RPBE on r2SCAN+rVV10 geometries predicts that one Ga atom on free-standing graphene with a divacancy whose 4 rim atoms are replaced by N and O in turn (remark: not checked against measurements) has a barrier to pass through the sheet from where it lands of 2.36 eV.

r2SCAN+rVV10 predicts that single Cs atom on freestanding monolayer 1H-MoS₂ with one Mo and its six coordinating S atoms removed (remark: not checked against measurements; the empty opening is metastable; assumes that the spin changes freely) has a barrier to pass through the sheet from where it lands of 1.93 eV.

RPBE on r2SCAN+rVV10 geometries predicts that one Mg atom on free-standing monolayer 1T-TiS2 with two S vacancies, one in each face and as close as they can be (remark: not checked against measurements; the empty opening is metastable; assumes that the spin changes freely) has a barrier to pass through the sheet from where it lands of 1.27 eV.

rev-vdW-DF2 on r2SCAN+rVV10 geometries gives Cs (single atom) / free-standing pristine 1L 1T-HfSe₂ (remark: not checked against measurements; may not be converged) a barrier to pass through the sheet from where it lands of 6.97 eV.